{"compound": "cubic Mo3Al", "space_group": "Pm-3n", "system": "interstitial fluorine atom", "method": "r2SCAN + defect scattering theory", "remark": "not checked against measurements", "residual resistivity per atomic percent in the dilute limit [μΩ cm per at.%]": 24.4}